Computed values

Calculations on orthorhombic (oIII, Pca2_1) ZrO2 with 3.12% of its oxygen sites left vacant without charge compensation ((001) film, ε_biaxial = +2%, Zr32O62 per cell) with LDA (remark: not checked against measurements) yield a mean static permittivity (at fixed strain) of 26.5, a static permittivity normal to the film (at fixed strain) of 26.6, a mean optical permittivity of 6.13, a static permittivity along the long axis a (at fixed strain) of 23.5, a static permittivity along b (at fixed strain) of 29.4 and a static permittivity along the polar axis c (at fixed strain) of 26.6.

Calculations on AlCl3 adsorbed at the hydroxylated (111) facet of bixbyite-structured In2O3 bearing 3.4 bridging OH groups per nm² (molecularly adsorbed at 0.56 per nm²) with RPBE-D3//r2SCAN+rVV10 (remark: not checked against measurements; counts from the monomer, though the vapour can be largely dimers; at best metastable, as a reacted form is lower in r2SCAN+rVV10) yield an adsorption energy (negative if bound) of -2.66 eV.

Calculations on a Zn atom (bonded to 4 O; 2.78 Å from the defect) at an O vacancy holding two H (charge +2; as one H on metal and a hydroxyl; the missing O was bonded to 1 In, 1 Ga and 1 Zn; nearest metals Zn at 1.9 Å, Ga at 2.0 Å, In at 2.5 Å, Ga at 2.7 Å and Ga at 3.1 Å) in InGaZnO4 with an amorphous structure with r2SCAN (remark: not checked against measurements; a learned potential made the glass; without the cell's charged background, about 0.2 eV higher per unit of positive charge; with the core hole its sign may differ) yield an initial-state Zn 1s binding-energy shift (relative to its element's mean in the defect-free film) of 0.15 eV and an initial-state Zn 1s binding-energy shift (relative to the same atom without the defect) of 0.31 eV.

Calculations on the aqueous SiH(GeH3)F-GeH3 + F⁻ reaction (Si–Ge cleavage, SiGe cluster model) (3 additional explicit water molecules, 1 M etchant, associative mechanism) with ωB97M-V/SMD//B3LYP-D4 (remark: this method missed its lab check; the change with temperature is unreliable; ωB97M-V's barriers for Ge and SiGe are far above those from measured etch rates) yield a Gibbs energy barrier at 80 °C (largest rise from the reactants or any minimum reached first) of 46.7 kJ/mol and a log10 of the Eyring rate per bond in s⁻¹ (80 °C, 1 mol/L of etchant) of 6.0.

Calculations on CCHC adsorbed on Rh(111) precovered with 4.0 CO per nm² (1.01 nm² cell) with optB88-vdW//rev-vdW-DF2 (remark: the same calculation in rev-vdW-DF2 missed its lab check on clean surfaces) yield a formation energy (against CH4(g) and H2(g)) of 4.00 eV and a change in adsorption energy from the clean surface (positive if weaker) of 0.00 eV.

With r2SCAN-D4//ωB97X-D3(BJ), we obtain for the gas-phase dissociative ionization e⁻ + RuCpCl → RuCl + Cp⁺ + 2 e⁻ (remark: not checked against measurements) a thermochemical threshold energy at 0 K of 12.64 eV.

With PBE0-D3(BJ), we obtain for the gas-phase reaction Ir(MeCp)(CO)2 + H2 → IrH(CO)2 + MeCpH a magnitude of the transition state's imaginary frequency of 1155 cm-1, a H-H distance in the transition state (breaking bond) of 1.162 Å, a Ir-C distance in the transition state (breaking bond) of 2.859 Å, a C-H distance in the transition state (forming bond) of 1.486 Å and a Ir-H distance in the transition state (forming bond) of 1.674 Å.

With PBEsol, we obtain for the band of the bend of SiH bonded to three Si (4 modes per cell) at the reacting site before the step PH3(g) → PH2* + H* (at two bonded surface atoms (bare Si and bare Si)) on H-terminated Si(110) (apart from the reaction site) (simulation cell of 1.3 nm²) (remark: not checked against measurements; rough, from few k-points) an infrared intensity (per cell, summed over both in-plane directions) of 1100 km/mol.

Calculations on the reaction GeCl(OH)3⁺(g) → Ge(OH)3(g) + Cl⁺(g) with ωB97M-V//ωB97X-D3(BJ) (remark: not checked against measurements) yield a dissociation energy at 0 K of 6.06 eV.

Calculations on the gas-phase reaction MoOF4 + SiH3NHSiH3 → Mo(N(SiH3)2)(OH)F4 (second reactant: a molecular model of an imide bridge; surface modeled: silicon nitride) with CCSD(T)//ωB97X-D3(BJ) (remark: not checked against measurements; its basis overbinds saddles with such heavy atoms, so the barrier is probably too low) yield an activation enthalpy at 298 K (from separated reactants, singlet path) of 149.0 kJ/mol.

Calculations on HfCp2Me2 adsorbed on β-Si3N4(0001) with 6.0 F and 6.0 NH per nm² (coverage 0.67 per nm², reacted: split into HfC11H13F (with F from the surface, unbound) and CH3 (on Si), 1 Hf-C bond opened) with ωB97M-V//r2SCAN+rVV10 (remark: not checked against measurements; other products may be lower) yield a reactive adsorption energy from the gas (negative if exothermic) of -1.57 eV.

Calculations on the first transition state in the aqueous cleavage of the Si-N bond of Si(OH)-NH at a corner of the cage Si4(NH)6, whose other corners bear H (a cluster model of silicon nitride) by OH⁻ (3 further explicit waters, etchant at 1 mol/L, associative path; at this point: Si-O forms and H transfer) with ωB97M-V/SMD//B3LYP-D4 yield a Si-N Wiberg bond order (bond to the leaving group) of 0.70, an intrinsic atomic orbital charge on the central Si of 1.74 e, an intrinsic atomic orbital charge on the leaving N of -1.17 e and a Si-O Wiberg bond order (forming bond) of 0.20.

With HSE06, we obtain for an O monovacancy paired with an O monovacancy (V(O)–V(O)) in hexagonal GeO2 (charge +1, spin 1/2, about C1 symmetry, nucleus: O with 2 Ge at 1.73 to 1.76 Å, 3.47 Å from the atom with the most spin) (remark: this charge is never the stable one) an isotropic ¹⁷O hyperfine coupling a of -26.9 MHz, an axial ¹⁷O hyperfine coupling b (A∥ = a + 2b) of -7.64 MHz, a quadrupole coupling eQVzz/h of ¹⁷O of -7.33 MHz, a field-gradient asymmetry η of 0.64, a net spin on the atom (in its Voronoi cell) of 0.044 electrons and a net s spin on the atom (in its PAW sphere) of 0.003 electrons.

With HSE06 on r2SCAN+rVV10 geometries, we obtain for an m-HfO2 (-101) slab in vacuum (P21/c, 8 cation layers) (1 × 3 O removed and 1 × 2 N added per 35 Å² of each surface) (remark: not checked against measurements) a surface energy (mean of both faces, relative to the crystal and free NH3 and H2O at 0 K) of 3.31 J/m2, an energy relative to the bulk monoclinic (P21/c) phase and free NH3 and H2O at 0 K of 895.5 meV per cation, an energy change from the bare film (per 3 O replaced by 2 N, taking up NH3 and giving off H2O, negative if favorable) of 3.987 eV, a magnitude of the difference between its faces' vacuum levels of 0.00 eV and a change in ionisation energy from the bare film (from the bulk band edge, mean of both faces) of -0.03 eV.

With optB88-vdW//rev-vdW-DF2, we obtain for O* on Mo(110) with 10.7 pre-adsorbed CO* per nm² (A = 1.12 nm²) (remark: the same calculation in rev-vdW-DF2 missed its lab check on clean surfaces) a formation energy (against H2O(g) and H2(g)) of -1.03 eV and a change in adsorption energy from the clean surface (positive if weaker) of 0.88 eV.

Calculations on a vacuum-separated Hf0.5Zr0.5O2 (100) slab containing 4 cation planes and constructed from the non-centrosymmetric orthorhombic structure (space group Pca2_1) (P ∥ c, alternating Hf/Zr planes, 2 H2O(ads)/26 Å² on each face) with r2SCAN+rVV10 (remark: this method missed its lab check) yield a surface energy (mean of both faces, relative to the crystal and free H2O at 0 K) of -0.05 J/m2 and an energy change from the bare film (per H2O taken up, negative if favorable) of -1.493 eV.